Calculations on layered hexagonal (held flat) GaN with Sr on 12.5% of the cation sites and Sn on 12.5% of the cation sites (stress-free, one quasi-random Ga36Sr6Sn6N48 cell) with r²SCAN+rVV10 yield a Ga effective coordination number of 3.6, an average bond length of Ga of 1.964 angstrom, a Sn effective coordination number of 4.6, an average bond length of Sn of 2.119 angstrom, a Sr effective coordination number of 4.6 and an average bond length of Sr of 2.401 angstrom.

Calculations on zinc blende GaN with Be on 12.5% of the cation sites and Si on 12.5% of the cation sites (stress-free, one quasi-random Ga36Be6Si6N48 cell) with r²SCAN+rVV10 yield a Ga effective coordination number of 3.9, an average bond length of Ga of 1.934 angstrom, a Si effective coordination number of 3.9, an average bond length of Si of 1.768 angstrom, a Be effective coordination number of 3.9 and an average bond length of Be of 1.800 angstrom.

Calculations on wurtzite GaN with Ca on 16.7% of the cation sites and Si on 16.7% of the cation sites ((0001) film at 0% biaxial strain, one quasi-random Ga32Ca8Si8N48 cell) with r²SCAN+rVV10 yield a Ga effective coordination number of 3.8, an average bond length of Ga of 1.945 angstrom, a Ca effective coordination number of 4.0, an average bond length of Ca of 2.258 angstrom, a Si effective coordination number of 3.8 and an average bond length of Si of 1.774 angstrom.

Calculations on vacancy-compensated Ga-doped Hf0.25Zr0.75O2 in the antipolar Pbca structure, 12.5% Ga on cation sites, 3.12% V_O on O sites (stress-free, one quasi-random Zr21Hf7Ga4O62 cell) with r²SCAN+rVV10 yield a Ga effective coordination number of 5.0, an average bond length of Ga of 1.969 angstrom, a Zr effective coordination number of 6.7, an average bond length of Zr of 2.145 angstrom, a Hf effective coordination number of 6.6 and an average bond length of Hf of 2.117 angstrom.

With r²SCAN+rVV10, we obtain for cubic zinc-blende GaN with 25% of the cations substituted by Mg and 25% by Ge (stress-free, one quasi-random Ga24Mg12Ge12N48 cell) a Ga effective coordination number of 3.9, an average bond length of Ga of 1.945 angstrom, a Ge effective coordination number of 3.9, an average bond length of Ge of 1.877 angstrom, a Mg effective coordination number of 3.9 and an average bond length of Mg of 2.035 angstrom.

Calculations on layered hexagonal phase of GaN containing magnesium at 8.33% and silicon at 8.33% of the cation sites, constrained to stay flat (clamped to the wurtzite phase's (0001) plane at 0% biaxial strain, one quasi-random Ga40Mg4Si4N48 cell) with r²SCAN+rVV10 yield a Ga effective coordination number of 3.2, an average bond length of Ga of 1.854 angstrom, a Mg effective coordination number of 3.5, an average bond length of Mg of 1.954 angstrom, a Si effective coordination number of 3.4 and an average bond length of Si of 1.732 angstrom.

With r²SCAN+rVV10, we obtain for cubic zinc-blende GaN with 4.17% of the cations substituted by Li and 8.33% by Si (stress-free, one quasi-random Ga42Si4Li2N48 cell) a Ga effective coordination number of 3.9, an average bond length of Ga of 1.938 angstrom, a Li effective coordination number of 4.0, an average bond length of Li of 2.008 angstrom, a Si effective coordination number of 3.9 and an average bond length of Si of 1.773 angstrom.

Calculations on vacancy-compensated Ga-doped Hf0.75Zr0.25O2 in the antipolar Pbca structure, 12.5% Ga on cation sites, 3.12% V_O on O sites (stress-free, one quasi-random Hf21Zr7Ga4O62 cell) with r²SCAN+rVV10 yield a Ga effective coordination number of 5.5, an average bond length of Ga of 2.005 angstrom, a Hf effective coordination number of 6.6, an average bond length of Hf of 2.121 angstrom, a Zr effective coordination number of 6.7 and an average bond length of Zr of 2.143 angstrom.

Calculations on layered hexagonal phase of GaN containing strontium at 4.17% and hafnium at 4.17% of the cation sites, constrained to stay flat (stress-free, one quasi-random Ga44Sr2Hf2N48 cell) with r²SCAN+rVV10 yield a Ga effective coordination number of 3.6, an average bond length of Ga of 1.951 angstrom, a Sr effective coordination number of 4.7, an average bond length of Sr of 2.351 angstrom, a Hf effective coordination number of 4.6 and an average bond length of Hf of 2.096 angstrom.

Calculations on layered hexagonal phase of GaN containing magnesium at 8.33% and hafnium at 8.33% of the cation sites, constrained to stay flat (clamped to the wurtzite phase's (0001) plane at +2% biaxial strain, one quasi-random Ga40Mg4Hf4N48 cell) with r²SCAN+rVV10 yield a Ga effective coordination number of 3.3, an average bond length of Ga of 1.904 angstrom, a Mg effective coordination number of 3.8, an average bond length of Mg of 2.038 angstrom, a Hf effective coordination number of 4.2 and an average bond length of Hf of 2.051 angstrom.

With r²SCAN+rVV10, we obtain for monoclinic (P21/c) Hf0.5Zr0.5O2 with Ga on 3.12% of the cation sites and P on 3.12% of the cation sites (stress-free, one quasi-random Hf15Zr15GaPO64 cell) a Ga effective coordination number of 5.6, an average bond length of Ga of 2.005 angstrom, a Hf effective coordination number of 6.5, an average bond length of Hf of 2.117 angstrom, a Zr effective coordination number of 6.5 and an average bond length of Zr of 2.132 angstrom.

Calculations on the tetragonal polymorph of ZrO2 (P42/nmc) with 9.38% of its cation sites taken by Ga and 9.38% by V (stress-free, one quasi-random Zr26Ga3V3O64 cell) with r²SCAN+rVV10 (remark: the tetragonal cell is distorted, and is tetragonal only on average) yield a Ga effective coordination number of 4.0, an average bond length of Ga of 1.880 angstrom, a Zr effective coordination number of 6.3, an average bond length of Zr of 2.130 angstrom, a V effective coordination number of 4.5 and an average bond length of V of 1.795 angstrom.

With r²SCAN+rVV10, we obtain for zinc blende GaN with Fe on 4.17% of the cation sites (stress-free, one quasi-random Ga46Fe2N48 cell) a Ga effective coordination number of 4.0, an average bond length of Ga of 1.944 angstrom, a Fe effective coordination number of 4.0, an average bond length of Fe of 1.961 angstrom, a N effective coordination number of 4.0 and an average bond length of N of 1.945 angstrom.